bixbyite indium oxide (Ia-3), nitrogen substituting for oxygen complexed with magnesium substituting for indium, charge +2, spin 1, on the In site with 6 O at a mean 2.19 Å, about C1 symmetry, nucleus: In with 5 O at 2.10 to 2.17 Å, 3.47 Å from the atom with the most spin by HSE06 hybrid DFT => quadrupolar coupling constant CQ of ¹¹⁵In 244 MHz, electric field gradient asymmetry parameter 0.22, spin density integrated over the atom's Voronoi cell 0.006 electrons, p-projected spin magnetization within the atom's PAW sphere 0.002 electrons, Nd↑ − Nd↓ in the atom's PAW sphere 0.002 electrons